Relaxed structures from a DFT study of the gas-phase protolysis TaF5 + CH3SH → Ta(CH3S)F4 + HF

They can include metastable forms and fragments. Learned potentials proposed many of the starting structures.

The reactants' complex (1 C, 5 F, 4 H, 1 S and 1 Ta atoms, singlet), relaxed in ωB97X-D3(BJ):
12
pbc="F F F"
Ta -0.322 -0.436 1.504
F -1.367 0.964 0.771
F 1.194 0.677 1.321
F -1.694 -1.643 1.038
F 0.83 -1.899 1.765
F -0.743 -0.122 3.283
C 0.639 0.818 -1.686
H -0.106 1.531 -1.314
H 0.683 0.817 -2.782
H 1.624 1.072 -1.274
S 0.265 -0.845 -1.097
H -1.003 -0.935 -1.528
